Calculated properties

Within r²SCAN+rVV10, the etch reaction NiCl2(s) + 2 HCOOH(g) → Ni(HCOO)2(g) + 2 HCl(g) of bulk solid NiCl2 (R-3m) (remark: another spin state is close in energy) is found to have an overall reaction energy, normalised to the number of atoms removed of 2.95 eV.

The reaction Zr* + 4 F* + 4 HCl(g) → Zr vacancy + ZrCl4(g) + 4 HF(g) at a top Zr atom (originally bonded to 6 F) on (-111) surface of β-ZrF4 (cell area 1.80 nm²) was studied in HSE06-D3(BJ)//r²SCAN+rVV10 (remark: r2SCAN+rVV10 missed its lab check on which materials etch), where its overall reaction energy, normalised to the number of atoms removed equals 2.97 eV.

Within RPBE//r²SCAN+rVV10, the reaction Al* + 3 F* + PMe3(g) → Al vacancy + AlF3(PMe3)(g) at a top Al atom (originally bonded to 3 O and 3 F) on fluorine-passivated α-Al2O3(0001) with 15.3 fluorine atoms per nm² (cell area 1.37 nm²) (remark: not checked against measurements) is found to have an overall reaction energy, normalised to the number of atoms removed of 1.14 eV.

Within HSE06-D3(BJ)//r²SCAN+rVV10, the reaction Zr* + 4 F* + 2 CH3OH(g) → Zr vacancy + ZrF2(OCH3)2(g) + 2 HF(g) at a top Zr atom (originally bonded to 6 F) on (100) surface of β-ZrF4 (cell area 1.54 nm²) (remark: r2SCAN+rVV10 missed its lab check on which materials etch) is found to have an overall reaction energy, normalised to the number of atoms removed of 3.83 eV.

The reaction In* + 3 F* + 2 Ga(NMe2)3(g) → In vacancy + InF(NMe2)2(g) + 2 GaF(NMe2)2(g) at a top In atom (originally bonded to 3 O and 3 F) on fluorinated bixbyite In2O3(111), F areal density 3.4 × 10¹⁴ cm⁻² (cell area 1.78 nm²) was studied in r²SCAN+rVV10 (remark: this method missed its lab check on which materials etch), where its overall reaction energy, normalised to the number of atoms removed equals 6.14 eV.

The etch reaction SnF4(s) + CH3OH(g) → SnF3(OCH3)(g) + HF(g) of bulk SnF4 (I4/mmm) was studied in rev-vdW-DF2//r²SCAN+rVV10 (remark: only r2SCAN+rVV10 has a lab check's verdict), where its overall reaction energy, normalised to the number of atoms removed equals 1.65 eV.

Within ωB97M-V//r²SCAN+rVV10, the etch reaction CaF2(s) + CH4(g) → CaF(CH3)(g) + HF(g) of bulk solid CaF2 (Fm-3m) (remark: only r2SCAN+rVV10 has a lab check's verdict) is found to have an overall reaction energy, normalised to the number of atoms removed of 7.26 eV.

The reaction Mn* + 2 Cl* + 2 Hhfac(g) → Mn vacancy + Mn(hfac)2(g) + 2 HCl(g) at a top Mn atom (originally bonded to 5 Cl) on (10-14)-oriented MnCl2 surface (cell area 1.58 nm²) was studied in rev-vdW-DF2//r²SCAN+rVV10 (remark: r2SCAN+rVV10 missed its lab check on which materials etch), where its overall reaction energy, normalised to the number of atoms removed equals 1.98 eV.

The etch reaction InF3(s) + 3 HCOOH(g) → In(HCOO)3(g) + 3 HF(g) of bulk InF3 (R-3c) was studied in ωB97M-V//r²SCAN+rVV10 (remark: only r2SCAN+rVV10 has a lab check's verdict), where its overall reaction energy, normalised to the number of atoms removed equals 2.08 eV.

Within ωB97M-V//r²SCAN+rVV10, the reaction Mg* + 2 CF3COOH(g) → Mg vacancy holding 2 H + Mg(CF3COO)2(g) at a top Mg atom (originally bonded to 5 O) on pristine MgO(100) surface (cell area 1.41 nm²) (remark: r2SCAN+rVV10 missed its lab check on which materials etch) is found to have an overall reaction energy, normalised to the number of atoms removed of 0.61 eV.

Within RPBE//r²SCAN+rVV10, the etch reaction LiF(s) + HBr(g) → LiBr(g) + HF(g) of bulk LiF (Fm-3m) (remark: only r2SCAN+rVV10 has a lab check's verdict) is found to have an overall reaction energy, normalised to the number of atoms removed of 1.91 eV.

Within RPBE//r²SCAN+rVV10, the reaction Hf* + 4 Cl* + 4 C2H6(g) → Hf vacancy + Hf(C2H5)4(g) + 4 HCl(g) at a top Hf atom (originally bonded to 4 O and 3 Cl) on Cl-terminated (-111) surface of monoclinic HfO2 with 9.2 Cl atoms per nm² (cell area 1.31 nm²) (remark: r2SCAN+rVV10 missed its lab check on which materials etch; includes the strain of a crowded layer; may include a rearrangement of the surface) is found to have an overall reaction energy, normalised to the number of atoms removed of 6.81 eV.